DFT results

## CdI2-type HfS2, ultrathin sheet, 3 ML
PBE+rVV10L results
electron affinity χ: 5.2 eV